Calculated properties

Formula & Space group & Case & Theory & Remark & Result \\
\hline
non-crystalline In–Ga–Zn oxide with [In]:[Ga]:[Zn] = 5:1:3 & - & Ga atom (with a share of the trapped electrons; neighbours O at 1.86, 1.91 and 1.94 Å; nearest metal Zn at 2.38 Å; 1.71 Å from the defect) at an O vacancy (charge 0; the missing O was bonded to 2 In, 1 Ga and 1 Zn; nearest metals Ga at 1.7 Å, Zn at 1.7 Å, In at 2.5 Å, In at 3.0 Å and Ga at 3.5 Å) & LAK on r2SCAN geometries & such values missed their lab check; a learned potential made the glass & quadrupole coupling C_Q of ⁷¹Ga -27.7 MHz; field-gradient asymmetry η 0.40 \\
beta-Si3N4 & P63/m & Mg on Si's site next to P on Si's site, charge -1, C1 symmetry, local vibrational mode: the highest of 4 found about its light atoms, mostly of atoms other than the defect's P & DFT-r2SCAN & further local modes may be missing & harmonic wavenumber 1214 cm-1 \\
an O vacancy with added F near the interface of amorphous HfO2 on amorphous In2O3 & - & 1.3 Å into the amorphous In2O3 from interface 1 & DFT-r2SCAN & one site in one model; a nearby site is lower; a lower state of another sort isn't counted; a lower structure may be missing; not checked against measurements & passivation reaction energy (negative if exothermic) exchanging atoms with F2 molecules (Fermi level at mid-gap of amorphous In2O3) -3.12 eV; passivation reaction energy (negative if exothermic) from HF, releasing 1/2 H2 (Fermi level at mid-gap of amorphous In2O3) -0.30 eV \\
Sb on Se's site in free-standing monolayer 2H-MoSe2 & - & - & DFT-HSE06 & not checked against measurements & formation energy when neutral (from solid Sb and solid Se) 2.18 eV \\
diamond cubic Si & Fd-3m & interstitial Fe, charge +1, spin 3/2, about C3v symmetry, nucleus: Si with 4 Si at 2.35 to 2.39 Å and 1 Fe at 2.78 Å, 2.78 Å from the atom with the most spin, mean of 3 alike & DFT-HSE06 & - & net spin on the atom (in its Voronoi cell) -0.018 electrons; net s spin on the atom (in its PAW sphere) 0.001 electrons; net p spin on the atom (in its PAW sphere) -0.010 electrons; net d spin on the atom (in its PAW sphere) 0.002 electrons \\
dissociation of adsorbed ScCl$_{3}$ into adsorbed ScCl$_{2}$ and Cl on the Al/Sc-terminated Al$_{3}$Sc(111) surface & - & - & optB88-vdW//rev-vdW-DF2 & this method puts whole depositions too far uphill & reaction energy (each species adsorbed separately) 0.69 eV \\
wurtzite Al0.67Sc0.33N with In on 2.08% of the cation sites & - & stress-free, one quasi-random Al31Sc16InN48 cell, lowest unconstrained path found for polarization reversal in 48 formula units & HSE06 on r2SCAN+rVV10 geometries & - & theoretical band gap (at the transition state) 3.96 eV \\
gas-phase reaction SiH3(NMe2) → SiH(NMe2) + H2 & - & - & r2SCAN-D4//PBE0-D3(BJ) & - & reaction enthalpy at 298 K 155.9 kJ/mol \\